First-principles data

When the etch step (*O)3SiCl + HF(g) + NH3(g) → (*O)2SiClF + *OH + NH3(g) (HF breaking the Si-O back bond, with NH3 as the proton's relay) on α-cristobalite SiO2(101) with 4.9 Cl per nm² (1.63 nm² cell) is calculated with HSE06-D3(BJ)//r²SCAN+rVV10 with a CCSD(T) cluster correction (remark: not checked against measurements), the ΔE_ads of the co-adsorbed reactant pair (negative if favorable) is -0.81 eV, the ΔE (separated reactants → separated products) is 0.25 eV and the reaction energy from separated reactants to adsorbed products is -0.31 eV.
We ran r²SCAN+rVV10 on the etch step (*Ge)2(*GeH)GeF + HF(g) + NH3(g) → (*Ge)2GeF2 + *GeH2 + NH3(g) (HF breaking the Ge-Ge dimer bond, with NH3 as the proton's relay) on dimerized Ge(100)-(2×1) with one terminal Ge-H bond per dimer atom (A_cell = 1.28 nm²) (remark: not checked against measurements) and found that its ΔE_ads of the co-adsorbed reactant pair (negative if favorable) is -1.26 eV.
We ran HSE06-D3(BJ)//r²SCAN+rVV10 on the etch step (*N)2(*NH)SiBr + HF(g) + H2O(g) → (*N)2(*NH)SiF + HBr(g) + H2O(g) (HF replacing Br, with H2O as the proton's relay) on β-Si3N4(0001) with 6.0 NH2 and 6.0 NH per nm² (1.50 nm² cell) (remark: not checked against measurements; a proton is already shared or passed in the adsorbed state) and found that its ΔE_ads of the co-adsorbed reactant pair (negative if favorable) is -1.34 eV.
We ran HSE06-D3(BJ)//r²SCAN+rVV10 on the etch step (*Ge)(*Si)GeF2 + HF(g) + H2O(g) → (*Ge)GeF3 + *SiH + H2O(g) (HF breaking the Ge-Si back bond, with H2O as the proton's relay; once the site has reacted with 1 HF) on Si0.5Ge0.5(100)-(2×1), with one H on each dimer atom (at the Ge that starts bonded to F at 1.75, F at 1.77, Si at 2.39 and Ge at 2.43 Å, whose 2.39 Å bond breaks, 1.22 nm² cell) (remark: not checked against measurements; one random arrangement of the alloy) and found that its ΔE_ads of the co-adsorbed reactant pair (negative if favorable) is -0.91 eV, its ΔE (separated reactants → separated products) is -0.10 eV, its reaction energy from separated reactants to adsorbed products is -0.29 eV and its energy required to desorb the volatile reaction product is 0.19 eV.
We ran ωB97M-V//r²SCAN+rVV10 on the etch step *HfF4 + *O + HF(g) + HF(g) → *HfF4-F + *O-H + HF(g) (HF splitting its H-F bond over HfF4 and O, with a second HF as the proton's relay) on F-terminated m-HfO2(-111) (18.3 F nm⁻²) (initial Hf site coordination: 3 O at 1.96/1.98/2.22 Å + 4 F at 2.01/2.05/2.14/2.34 Å, A_cell = 1.31 nm²) (remark: not checked against measurements; the surface is metastable, as it has a lower form) and found that its pre-reaction coadsorption energy of both molecules, negative when bound is -1.23 eV and its ΔE_rxn (separated reactants → separated products) is 0.58 eV.
We ran RPBE//r²SCAN+rVV10 on the etch step (*Si)GeCl3 + HF(g) + H2O(g) → *SiH + GeCl3F(g) + H2O(g) (HF breaking the last Ge-Si back bond, with H2O as the proton's relay) on Si(111) with a monolayer of H (one on each outermost Si atom) (A_cell = 1.15 nm²) (remark: not checked against measurements) and found that its ΔE_ads of the co-adsorbed reactant pair (negative if favorable) is -0.31 eV, its ΔE (separated reactants → separated products) is -0.24 eV, its reaction energy from separated reactants to adsorbed products is -0.05 eV and its product desorption energy (total for both gas molecules) is -0.19 eV.